DFT results

Within HSE06 on r²SCAN geometries, an O atom (bonded to 1 In and 2 Ga; 3.11 Å from the defect) (the higher in coupling of 2 such) at an O vacancy holding one H (charge -1; as H on metal; the missing O was bonded to 3 In and 1 Zn; nearest metals Zn at 1.6 Å, In at 1.9 Å, In at 2.4 Å, In at 2.4 Å and Ga at 3.5 Å) in amorphous-phase InGaZnO4 (remark: such values missed their lab check; a learned potential made the glass; metals trap two of the electrons, and in HSE06 such forms are almost never as stable as charge +1) is found to have an electric quadrupole coupling constant C_Q of the O-17 nucleus of 5.47 MHz.